HSE06 predicts that the point defect Ti_i in gallium(III) arsenide (q = +1, S = 3/2, approximately Td symmetry) has a combined contribution of all arsenic atoms to the net spin magnetisation of 0.57 electrons, a combined contribution of all gallium atoms to the net spin magnetisation of 0.35 electrons and a combined contribution of all titanium atoms to the net spin magnetisation of 2.08 electrons.